DFT results

rev-vdW-DF2 gives HCOO adsorbed on Ir(111) with an Cl precoverage of 7.8 nm⁻² (1.03 nm² cell) (remark: the search may have missed a lower arrangement of the layer) a nearest-neighbour O_ads–Ir_surf distance of 2.06 angstrom, an oxygen–carbon bond length in the adsorbate of 1.27 angstrom and a carbon–hydrogen bond length in the adsorbate of 1.10 angstrom.